Calculated properties

- amorphous InGaZnO4, Zn atom (bonded to 3 O; to 4 O without the defect; 3.80 Å from the defect) at an O vacancy holding two H (charge 0; as two H on metals; the missing O was bonded to 1 In, 1 Ga and 1 Zn; nearest metals Ga at 1.9 Å, Zn at 2.3 Å, In at 2.5 Å, Ga at 2.8 Å and Ga at 3.1 Å): HSE06 on r2SCAN geometries (remark: such values missed their lab check; a learned potential made the glass; includes a lasting rearrangement of the glass) ⁶⁷Zn quadrupolar coupling constant C_Q 56.3 MHz